First-principles data

crystal  theory  remark  result
MoSe2 on HfNBr  r2SCAN+rVV10 with HSE06 band edges  this method failed a lab check: barrier for holes  ΔE_v (HfNBr relative to MoSe₂) -1.383 eV
crystalline Nb₃Rh/a-ZrO₂, with 2 O/nm² at the interface  DFT (r2SCAN)  a learned potential made the glass  work function of the separated electrode 4.730 eV; unrelaxed work of separation 3.785 J m-2
NiF₂ (100) deposited on TiO₂ (101) [I4₁/amd]  r2SCAN+rVV10  -  ideal work of separation (W_sep) 0.85 J m-2; minimum atom–atom distance between film and substrate 1.91 Å; interfacial dipole 0.44 eV
TaGe₂/6H-SiC (0001) interface  r2SCAN with HSE06 band edges  this method failed its lab check  electron injection barrier 1.09 eV; hole injection barrier 1.82 eV
Pnnm CrB4(100) on P-3m1 Nd2O2Se(01-11)  r2SCAN+rVV10 with HSE06 band edges  this method failed a lab check: a barrier's change between two metals on one substrate; 4f levels left out  electron injection barrier 0.93 eV; hole injection barrier 2.06 eV
Zn3Sn on amorphous SiO2  r2SCAN with HSE06 band edges  a learned potential made the glass; doubtful  hole injection barrier 4.948 eV
PtSe₂ (0001) on an InPO₄ (010) substrate  r2SCAN+rVV10 with HSE06 band edges  this method failed a lab check: a barrier's change between two metals on one substrate  electron injection barrier 0.53 eV; hole injection barrier 4.00 eV
Cu (111)/TiO2-terminated SrTiO₃ (001) (cubic perovskite structure) stack  r2SCAN+rVV10  -  interface distance d_int 2.28 Å